Compound, Space group, Case, Method, Result
Ni4Ta2O9, Pbcn, -, r²SCAN, largest local moment 1.61 μ_B; saturation magnetic polarisation Js 0.00 T; energy of the lowest non-ferromagnetic order relative to the ferromagnetic state -22 meV per magnetic atom
CaZn2As2(11-20) slab, No. 164, atoms: as cut, "HSE06, as a correction to r²SCAN+rVV10", IP_HSE06 3.99 eV; E_vac − EC (HSE06) 2.71 eV
AlGeO3, No. 162, -, "HSE06 with spin-orbit coupling where it matters, averaged at 300 K, over all directions", avg. mh* at the HSE06 level 0.71 m₀
ScCd8Al7Sb8Te8(110) slab, No. 1, -, r²SCAN, surface energy per unit area 0.49 J m-2
alpha-neodymium sesquisulfide, -, -, r²SCAN+rVV10, volume 23.6 A^3/atom
V5Cr, No. 65, -, r²SCAN, mass density 6.51 g/cc; ΔE vs. competing phases 15 meV atom⁻¹; energy of cohesion 4.43 eV atom⁻¹; DOS at EF 1.26 per eV per atom
La5C2I9, No. 2, -, r²SCAN, mass density 5.45 g/cc; ΔE vs. competing phases 45 meV atom⁻¹; energy of cohesion 4.40 eV atom⁻¹
BaAg2O4, No. 88, -, r²SCAN+U, {001} Wulff area fraction 5.9 %